Simulation summary

crystal	symmetry	method	result
NbV₄Ru₅	No. 123	r²SCAN	4d orbital population per Nb atom (occupied states) 4.1; occupied Nb 4d band center relative to the Fermi level -2.26 eV; 3d orbital population per V atom (occupied states) 3.8; occupied V 3d band center relative to the Fermi level -2.93 eV; 4d orbital population per Ru atom (occupied states) 7.3; occupied Ru 4d band center relative to the Fermi level -3.47 eV
Mn3FeGe2	Ibam	r²SCAN	3d orbital population per Mn atom (occupied states) 5.7; occupied Mn 3d band center relative to the Fermi level -2.99 eV; 3d orbital population per Fe atom (occupied states) 6.8; occupied Fe 3d band center relative to the Fermi level -2.83 eV; 4s orbital population per Ge atom (occupied states) 1.5; occupied Ge 4s band center relative to the Fermi level -9.58 eV
MnVF4	P21/c	r²SCAN+U	3d orbital population per Mn atom (occupied states) 5.1; Mn 3d-band center vs. VBM (occupied states) -3.74 eV; 3d orbital population per V atom (occupied states) 3.4; V 3d-band center vs. VBM (occupied states) -0.69 eV; 2p orbital population per F atom (occupied states) 5.7; F 2p-band center vs. VBM (occupied states) -6.51 eV
PdCrPaO₆	No. 163	r²SCAN	5f orbital population per Pa atom (occupied states) 1.6; Pa 5f-band center vs. VBM (occupied states) -2.57 eV; 2p orbital population per O atom (occupied states) 4.7; O 2p-band center vs. VBM (occupied states) -3.34 eV
C₁₄H₄N₂O₈Pb₂	No. 15	r²SCAN+rVV10	6s orbital population per Pb atom (occupied states) 1.9; Pb 6s-band center vs. VBM (occupied states) -4.99 eV; 6p orbital population per Pb atom (occupied states) 0.9; Pb 6p-band center vs. VBM (occupied states) -3.20 eV; 2p orbital population per C atom (occupied states) 2.4; C 2p-band center vs. VBM (occupied states) -5.32 eV
HfCoRhAl	F-43m	r²SCAN	5d orbital population per Hf atom (occupied states) 3.1; occupied Hf 5d band center relative to the Fermi level -3.06 eV; 3d orbital population per Co atom (occupied states) 7.8; occupied Co 3d band center relative to the Fermi level -2.21 eV; 4d orbital population per Rh atom (occupied states) 8.3; occupied Rh 4d band center relative to the Fermi level -3.32 eV
Ta₃VW₂	No. 123	r²SCAN	5d orbital population per Ta atom (occupied states) 4.0; occupied Ta 5d band center relative to the Fermi level -2.12 eV; 3d orbital population per V atom (occupied states) 3.8; occupied V 3d band center relative to the Fermi level -1.58 eV; 5d orbital population per W atom (occupied states) 5.0; occupied W 5d band center relative to the Fermi level -2.08 eV
RbZn₂NpCl₈	No. 148	r²SCAN+U	4p orbital population per Rb atom (occupied states) 6.0; Rb 4p-band center vs. VBM (occupied states) -9.95 eV; 3d orbital population per Zn atom (occupied states) 10; Zn 3d-band center vs. VBM (occupied states) -6.26 eV; 6d orbital population per Np atom (occupied states) 1.6; 5f orbital population per Np atom (occupied states) 4.2
La6Au2CO	P21/c	r²SCAN	5d orbital population per La atom (occupied states) 2.0; occupied La 5d band center relative to the Fermi level -1.82 eV; 4f orbital population per La atom (occupied states) 0.2; occupied La 4f band center relative to the Fermi level -2.01 eV; 5d orbital population per Au atom (occupied states) 9.5; occupied Au 5d band center relative to the Fermi level -4.85 eV
Pd2Pt3Au	C2/m	r²SCAN	4d orbital population per Pd atom (occupied states) 9.3; occupied Pd 4d band center relative to the Fermi level -2.42 eV; 5d orbital population per Pt atom (occupied states) 8.9; occupied Pt 5d band center relative to the Fermi level -3.14 eV; 5d orbital population per Au atom (occupied states) 9.7; occupied Au 5d band center relative to the Fermi level -4.14 eV
La₆Ir₂Pt	No. 162	r²SCAN	5d orbital population per Pt atom (occupied states) 8.9; occupied Pt 5d band center relative to the Fermi level -3.85 eV
ScPd₆In₅	No. 65	r²SCAN	5p orbital population per In atom (occupied states) 2.2; occupied In 5p band center relative to the Fermi level -3.67 eV
Na₅FeO₄	No. 61	r²SCAN+U	3d orbital population per Fe atom (occupied states) 5.8; Fe 3d-band center vs. VBM (occupied states) -4.65 eV; 2p orbital population per O atom (occupied states) 5.3; O 2p-band center vs. VBM (occupied states) -1.68 eV
Ba₂Pd₃AuGa₄	No. 115	r²SCAN	4s orbital population per Ga atom (occupied states) 1.4; occupied Ga 4s band center relative to the Fermi level -6.16 eV; 4p orbital population per Ga atom (occupied states) 2.2; occupied Ga 4p band center relative to the Fermi level -2.67 eV
TiVCP	No. 164	r²SCAN	3p orbital population per P atom (occupied states) 3.7; occupied P 3p band center relative to the Fermi level -4.02 eV
La₇Ag	No. 225	r²SCAN	5d orbital population per La atom (occupied states) 2.4; occupied La 5d band center relative to the Fermi level -0.87 eV; 4f orbital population per La atom (occupied states) 0.1; occupied La 4f band center relative to the Fermi level -0.59 eV; 4d orbital population per Ag atom (occupied states) 9.8; occupied Ag 4d band center relative to the Fermi level -4.25 eV